We ran DFT-PBEsol on the (10-10) surface plane of Zr2TiAl3 intermetallic [No. 194] (4.7 Å thick film) and found that its γ_surf is 1.72 J m-2.
We ran DFT (r2SCAN) on the (0001) surface of Fe3Ni [R-3m] (5.7 Å film) and found that its γ_surf is 2.64 J m-2.
When the (001) surface plane of Ca4IrCu intermetallic [No. 15] (5.3 Å thick film) is calculated with r2SCAN+D3(BJ)-ATM+SOC (remark: doubtful: it includes the strain energy of another functional's geometry), the γ_surf is 0.55 J m-2.
When the (100) surface of Au3Ag5 [I-4m2] (6.1 Å film) is calculated with EAM (force field), the γ_surf is 1.01 J m-2.